DFT results

With r2SCAN+rVV10, we obtain for the reaction W-O + H2 → W-H + H-O of one molecule with one W-O bond in WO3 in the amorphous state (at one 1.7 Å bond picked for a low product, with the attacked W bonded to 4 O, and the leaving O to 1 W) (remark: a learned potential made the glass; its cells are open ones, with large voids) a zero-point contribution to the precursor-state energy (referenced to the gas-phase molecule and pristine glass) of 0.08 eV.

With r2SCAN+rVV10, we obtain for the reaction S-S + H2 → S-H + H-S of one molecule with one S-S bond in GeS2 in the amorphous state (at one 2.05 Å bond picked for a low transition state and as typical, with the attacked S bonded to 1 S and 1 Ge, and the leaving S to 1 S and 1 Ge at an angle of 100° to the bond) (remark: a learned potential made the glass; includes a lasting rearrangement of the glass) a zero-point contribution to the precursor-state energy (referenced to the gas-phase molecule and pristine glass) of 0.07 eV and a zero-point vibrational energy correction to the reaction energy (isolated molecule and bare glass as reactants) of 0.16 eV.

Calculations on the reaction Si-C + H2S → Si-SH + H-C of one molecule with one Si-C bond in a-SiC:H (42 at.% H, Si40C44H60) (at one typical 1.88 Å bond of the attacked SiC4 unit, leaving-group C attached to 2 H and 2 Si, its other bonds at 107°, 108° and 111° to this one) with r2SCAN+rVV10 (remark: the glass is a bond-switching model) yield a zero-point contribution to the precursor-state energy (referenced to the gas-phase molecule and pristine glass) of 0.06 eV, a zero-point energy correction to the transition-state energy relative to the free gas and the empty glass of 0.10 eV and a zero-point vibrational energy correction to the reaction energy (isolated molecule and bare glass as reactants) of 0.22 eV.

With r2SCAN+rVV10, we obtain for the reaction Si-O + HCl → Si-Cl + H-O of one molecule with one Si-O bond in Al2SiO5 in the amorphous state (single typical site: bond length 1.63 Å, Si under attack with 4 O neighbors, departing O with 2 Si neighbors and a bond angle of 137°) (remark: a learned potential made the glass; other bonds change too; includes a lasting rearrangement of the glass) a zero-point contribution to the precursor-state energy (referenced to the gas-phase molecule and pristine glass) of 0.06 eV, a zero-point energy correction to the transition-state energy relative to the free gas and the empty glass of 0.11 eV and a zero-point vibrational energy correction to the reaction energy (isolated molecule and bare glass as reactants) of 0.13 eV.

Calculations on the reaction Si-O + H2S → Si-SH + H-O of one molecule with one Si-O bond in fluorosilicate glass (SiOF) with 7% F (modelled as Si36F8O68) (at one 1.63 Å bond picked for a low transition state, with the attacked Si bonded to 4 O, and the leaving O to 2 Si at an angle of 132° to the bond) with r2SCAN+rVV10 (remark: the glass is a bond-switching model) yield a zero-point contribution to the precursor-state energy (referenced to the gas-phase molecule and pristine glass) of 0.05 eV and a zero-point vibrational energy correction to the reaction energy (isolated molecule and bare glass as reactants) of 0.15 eV.

With r2SCAN+rVV10, we obtain for the reaction Si-O + H2S → Si-SH + H-O of one molecule with one Si-O bond in OSG network (SiCOH) of composition Si30C10O55H30 with a third as many CH3 groups as silicon atoms (breaking one 1.62 Å bond, chosen for its low saddle-point energy, between an attacked Si with 4 O ligands and a leaving O linking 2 Si at an angle of 122°) (remark: the glass is a bond-switching model) a zero-point contribution to the precursor-state energy (referenced to the gas-phase molecule and pristine glass) of 0.04 eV, a zero-point energy correction to the transition-state energy relative to the free gas and the empty glass of -0.02 eV and a zero-point vibrational energy correction to the reaction energy (isolated molecule and bare glass as reactants) of 0.13 eV.

Calculations on the reaction Si-H + H2S → Si-SH + H2 of one molecule with one Si-H bond in H12Si108 model of a-Si:H with 10% H (scissile Si–H bond of 1.49 Å, picked for low TS energy, attacked Si bound to 1 H and 3 Si, leaving H bound to 1 Si) with r2SCAN+rVV10 (remark: a learned potential made the glass; some cells of the glass have a lower form) yield a zero-point contribution to the precursor-state energy (referenced to the gas-phase molecule and pristine glass) of 0.05 eV and a zero-point contribution to the reaction energy (referenced to the isolated molecule and the empty glass, by-product in the gas phase) of -0.09 eV.

With r2SCAN+rVV10, we obtain for the reaction P-O + HCl → P-Cl + H-O of one molecule with one P-O bond in borophosphosilicate glass (Si28B6P4O75, B:P:Si = 3:2:14) (one typical scissile bond of 1.57 Å, first coordination shell of the attacked P: 4 O, of the leaving O: 1 P and 1 Si subtending 123°) (remark: the glass is a bond-switching model) a zero-point contribution to the precursor-state energy (referenced to the gas-phase molecule and pristine glass) of 0.05 eV, a zero-point energy correction to the transition-state energy relative to the free gas and the empty glass of 0.05 eV and a zero-point vibrational energy correction to the reaction energy (isolated molecule and bare glass as reactants) of 0.13 eV.

Calculations on the reaction Si-CH3 + HBr → Si-Br + CH4 of one molecule with one Si-CH3 bond in organosilicate glass (SiCOH) with one methyl group to each Si (modelled as Si22C22O33H66) (at one 1.85 Å bond picked for a low product, with the attacked Si bonded to 2 O and 2 C, and the leaving C to 3 H and 1 Si at angles of 111°, 111° and 112° to the bond) with r2SCAN+rVV10 (remark: the glass is a bond-switching model) yield a zero-point contribution to the precursor-state energy (referenced to the gas-phase molecule and pristine glass) of 0.03 eV, a zero-point energy correction to the transition-state energy relative to the free gas and the empty glass of 0.09 eV and a zero-point contribution to the reaction energy (referenced to the isolated molecule and the empty glass, by-product in the gas phase) of 0.09 eV.